Simulation summary

r2SCAN gives Sr2Ca6Pd (Fm-3m) an average Bader charge of Sr of 0.76 e, an average Bader charge of Ca of 0.30 e and an average Bader charge of Pd of -3.31 e.